1. MgAl₂CGe in P3m1, No. 156, +2.4% uniaxial strain along [0001]: PBE electronic density of states near the Fermi level (within about 0.2 eV) 0.225 states/eV per atom, energy relative to the unstrained structure 2.504 meV atom⁻¹, σ (uniaxial, tension positive) 1.970 GPa
2. CrVO₃ in R32, No. 155, -1% biaxial strain in the (0001) plane: PBE largest atomic spin magnetic moment 2.519 μB, energy relative to the unstrained structure 1.575 meV atom⁻¹, average in-plane stress (tensile positive) -2.323 GPa
3. ordered Sc₀.₅In₀.₅N in P4/nmm, No. 129: PBEsol hole effective mass (harmonic mean over directions) 0.495 mₑ
4. Cd₃ZnS₂Se₂ in Pm, No. 6, -2.4% biaxial strain in the (001) plane: HSE06@PBE calculated minimum vertical band gap 1.754 eV
5. LaPt₅ in P6/mmm, No. 191, +0.8% uniaxial strain along [1-100]: optB88-vdW energy relative to the unstrained structure 0.701 meV atom⁻¹, σ (uniaxial, tension positive) 1.401 GPa
6. LiPt₂Ge in Fm3̄m, No. 225: rev-vdW-DF2 volume 14.1 Å³ per atom
7. Fe₅Co₂Ni₃ in P4/mmm, No. 123, +3.38% shear strain between [001] and [110]: PBEsol magnetic moment per atom 1.74 μB/atom
8. CaTa₂O₆ in Fm3̄m, No. 225: LDA calculated minimum vertical band gap 1.992 eV
9. In₄Ga₂P₃As₃ in Cm, No. 8, -1% uniaxial strain along [001]: PBEsol (remark: doubtful: the gap is so narrow that the bands may be inverted) hole effective mass (harmonic mean over directions) 0.062 mₑ
10. AuAlH4 in Cmmm: PBE+D3(BJ) electronic density of states near the Fermi level (within about 0.2 eV) 0.058 states/eV per atom
11. InMnCl₃ in R3m, No. 160: PBEsol (remark: not the ground state; doubtful) hole effective mass (harmonic mean over directions) 0.525 mₑ
12. PbHfO₃ in Amm2, No. 38: r2SCAN (remark: doubtful: it includes the strain energy of another functional's geometry) E − E(Pm3̄m) -35.98 meV atom⁻¹
13. ilmenite KSbO₃: PBE modulus of rigidity (Hill average) 31.36 GPa, Hill-averaged Young's modulus 80.61 GPa, C11 159.4 GPa, C12 71.92 GPa, C13 21.36 GPa
14. ordered Ga₀.₅Al₀.₅Bi in P3m1, No. 156: PBE lowest optical phonon frequency at Γ (imaginary shown as negative) 28.23 cm^-1
15. LaYAl₂O₆ in P4/mmm, No. 123, +1.5% biaxial strain in the (001) plane: PBE lattice parameter along the a axis 5.416 Å, lattice constant c 3.726 Å, mass density 5.740 g/cc, nearest-neighbor distance averaged over all atoms 2.046 Å, shortest O nearest-neighbour distance 1.863 Å, maximum distance from O to its first-shell neighbors 1.915 Å
16. Sn3SiO8 in C2: r2SCAN electron effective mass 0.30 mₑ